{"compound": "Ga2GeS", "space_group": "I-42d", "system": "bands: hse06, direction: fastest, kelvin: 300, field: 100, length: 50, deformation: 1.5", "method": "ensemble Monte Carlo (on r2SCAN's valleys corrected by HSE06, with an input set by hand)", "remark": "with an input chosen by hand", "maximum of the electron velocity–field curve [10⁷ cm/s]": 1.79, "applied field needed to bring electrons to 90% of their highest drift velocity [kV/cm]": 7.7, "field Ep at the maximum of the electron velocity-field characteristic [kV/cm]": 11, "electron velocity roll-off from the peak field Ep to 2E_p [%]": 29, "electron drift velocity at 100 kV/cm [10⁷ cm/s]": 0.88, "average electron energy at 100 kV/cm [eV]": 0.563}